Calculated properties

ordered ScIr2Sn0.5Ge0.5 (P4/nmm, No. 129), SL with (m, n) = (2, 2) / r2SCAN / volume 16 Å³/atom
KSbSTe (P21/m, No. 11) / PBEsol / volume 30 Å³/atom